Simulation summary

TS1 for Ga-P hydrolysis of Ga(OH)2(H2O)-PH2 (GaP cluster model) in water, 3 further explicit waters, in pure water, hydrolysis; at this point: H transfer by ωB97M-V/SMD//B3LYP-D4 -> Wiberg bond index (WBI) for the Ga-P bond to the departing group 0.73, charge of the central Ga in Knizia's intrinsic atomic orbital scheme 1.17 e, net atomic charge of the leaving P from IAO population analysis -0.02 e